* c-silicon, indium at a substitutional site neighboring iron in an interstitial position, charge +1, spin 2, about Cs symmetry, nucleus: Si with 4 Si at 2.34 to 2.40 Å and 1 Fe at 2.84 Å, 2.84 Å from the atom with the most spin, mean of 2 alike: PBEsol on HSE06 geometries (remark: another electronic state than HSE06's; not a gapped ground state in this method; the isotropic part lacks core polarization) isotropic ²⁹Si hyperfine coupling a -4.53 MHz, axial ²⁹Si hyperfine coupling b (A∥ = a + 2b) -0.50 MHz
* α-quartz silica in No. 154, aluminum on the silicon site neighboring fluorine in an interstitial position, charge -1, spin 1/2, about C1 symmetry, nucleus: Si with 4 O at 1.59 to 1.62 Å, 3.14 Å from the atom with the most spin: HSE06 (remark: the isotropic part lacks core polarization) isotropic ²⁹Si hyperfine coupling a 0.48 MHz, axial ²⁹Si hyperfine coupling b (A∥ = a + 2b) -0.48 MHz
* β-silicon nitride, aluminum on the silicon site neighboring a nitrogen vacancy, charge -1, spin 1/2, on the N site with 3 Si at a mean 1.73 Å, about Cs symmetry, nucleus: Si with 3 N at 1.76 to 1.78 Å, with the most spin: PBEsol on HSE06 geometries (remark: the isotropic part lacks core polarization) isotropic ²⁹Si hyperfine coupling a -683 MHz, axial ²⁹Si hyperfine coupling b (A∥ = a + 2b) -30.1 MHz
* 4H-silicon carbide, titanium in an interstitial position, 4H polytype, charge +3, spin 1/2, about Cs symmetry, nucleus: Si with 4 C at 1.77 to 2.04 Å and 1 Ti at 2.31 Å, 2.31 Å from the atom with the most spin, mean of 2 alike: r²SCAN on HSE06 geometries (remark: a mean over unlike nuclei or directions; the isotropic part lacks core polarization) isotropic ²⁹Si hyperfine coupling a 7.89 MHz, axial ²⁹Si hyperfine coupling b (A∥ = a + 2b) -1.59 MHz